Simulation summary

When an additional F atom in a-Ta2N (average over simulation cells) is calculated with DFT (r2SCAN) (remark: not checked against measurements; a cell of the glass isn't fully settled; the settled glass's own saddles weren't calculated, which makes the barrier unsure; a most stable site has a host atom moved to another place, and a lower one may have been missed; a site's energy may be too low, if the glass itself settled; a learned potential made the glass), the zero-point correction to the activation energy of diffusion is 0.00 eV.